TDDFT on the F centre (PBE0, in an embedded cluster) gives magnesium monosulfide [F-43m, cubic] a mean F-center absorption energy (TDDFT) of 2.96 eV, a lowest F-center absorption energy (TDDFT) of 2.96 eV and a F-band splitting from TDDFT of 0.00 eV.
r2SCAN+rVV10 gives NbBe [Pm-3m] a formation energy of 0.07 eV/atom.
DD-r2SCANH with spin-orbit coupling predicts that Mg$_2$InPN$_4$ [Pmn2$_1$, orthorhombic] has an energy by which the lowest direct gap exceeds the band gap with the DD-r2SCANH functional of 0.03 eV.
r²SCAN predicts that B2 YIr [Pm-3m] (remark: the magnetic order is undecided) has a highest magnetic moment on any atom of 0.22 μB, a magnetization of 0.00 T, a magnitude of the spin polarisation P at the Fermi energy of 0.00 % and a min(E$_{non}$-FM) − E$_{FM}$ of -3 meV per magnetic atom.